formula	symmetry	system	theory	density of states within about 0.4 eV of the Fermi energy [states/eV per atom]
VTi₂Si₆	C222	neutral Ti-site vacancy, 36-atom simulation cell	r²SCAN	0.371
δ-Ni₂Al₃	P3̄m1	-	OFR2	0.290
SnGaIr₂Sr	Cmme	-	GGA-PBEsol	0.439
Bi-I	-	Cd at a substitutional site, substitution level 1/32	r2SCAN+SOC	0.289